- the hcp Ru(0001) / 12.3 N atoms per nm² / hcp Ru(0001) junction, listed from the bottom up, close-packed rows parallel: PBEsol (remark: the same calculation in r2SCAN missed its lab check; an idealized interface) minimum work of separation 2.62 J/m^2
- fcc Rh Σ33(714)/[11-2] symmetric tilt boundary: PBEsol (remark: not checked against measurements; the work of separation may be too high; may not be converged) separation energy 4.31 J/m^2
- Σ11 (441)/(-2-25)[1-10] asymmetric tilt grain boundary in CsCl-type RuAl: r2SCAN (remark: not checked against measurements) separation energy 3.74 J/m^2
- Σ43 (761)[-111] symmetric tilt grain boundary in bcc Mo: PBEsol (remark: not checked against measurements) separation energy 4.90 J/m^2
- face-centred cubic Ir(111) / N / face-centred cubic Ir(111) stack with N at 6.9 × 10¹⁴ cm⁻², stacking from bottom to top, close-packed rows parallel, leads aligned: RPBE (remark: the same calculation in r2SCAN missed its lab check; an idealized interface) minimum work of separation 1.88 J/m^2
- Σ9 [1-10] (771)/(-5-57) ATGB in fcc Au: r2SCAN (remark: not checked against measurements; a lower structure may exist; may depend on the cell's size) separation energy 1.61 J/m^2
- the bcc W(110) / 7 Si atoms per nm² / bcc W(110) junction, listed from the bottom up, close-packed rows parallel: PBEsol (remark: the same calculation in r2SCAN missed its lab check; an idealized interface; the parted faces rebuild; a lower structure may exist) minimum work of separation 5.61 J/m^2
- Σ17 (530)/[001] symmetrical tilt boundary in FCC Cu: PBEsol (remark: not checked against measurements) separation energy 3.08 J/m^2
- CsCl-type NiAl(110) / 6.9 Si atoms nm⁻² / CsCl-type NiAl(110), sequence from the lowest layer up, close-packed atomic rows parallel to each other: PBEsol (remark: the same calculation in r2SCAN missed its lab check; an idealized interface; the parted faces rebuild; a lower structure may exist) minimum work of separation 3.41 J/m^2
- Σ5 (310)[001] symmetric tilt grain boundary in rock-salt TiN: PBEsol (remark: not checked against measurements) separation energy 2.01 J/m^2